Computed values

| compound | case | theory | remark | result |
|---|---|---|---|---|
| NbF5 adsorbed on a silicon-terminated NbSi2(10-12) slab precovered with 5.2 iodine atoms per nm² | surface cell area 1.53 nm² | r2SCAN+rVV10//rev-vdW-DF2 | the same calculation in rev-vdW-DF2 missed its lab check on clean surfaces | adsorption energy (negative if bound) -0.69 eV |
| gas-phase ligand exchange between BBr3 and SiCl4 to form BBr2Cl and SiBrCl3 | - | ωB97X-D3(BJ) | - | B-Br distance (reacting bond in the first reactant) 1.89 Å; B-Br Mayer bond order (reacting bond in the first reactant) 1.38; Hirshfeld charge on the B in the first reactant 0.09 e; Si-Cl distance (reacting bond in the second reactant) 2.02 Å; Si-Cl Mayer bond order (reacting bond in the second reactant) 1.25; Hirshfeld charge on the Si in the second reactant 0.34 e |